crystal, case, theory, remark, result
"silanol-terminated SiO₂ (α-cristobalite, (101) face) with 4.9 single ≡Si–OH sites per nm²", "C atom (in a molecule with no bond to the surface; bonded to H and 2 C; one of 3 alike) of intact adsorbed pyridine, 0.61 nm⁻² coverage", HSE06 ΔSCF on r²SCAN+rVV10 geometries, not checked against measurements, "ΔBE(C 1s) relative to C bonded to H and 2 C in gas-phase pyridine, 3-atom average -0.03 eV"
monoclinic HfO₂(1̄11) hydroxylated to 2.3 bridged and 2.3 terminal OH groups/nm², "C atom (bonded to 3 H and C; one of 3 alike) of intact adsorbed tBuCOOH, 0.76 nm⁻² coverage", HSE06 ΔSCF on r²SCAN+rVV10 geometries, "not checked against measurements; at best metastable, as a reacted form is lower", "core-level C 1s binding-energy shift (relative to C bonded to 3 H and C in gaseous tBuCOOH, a mean over 3 such atoms) -0.65 eV"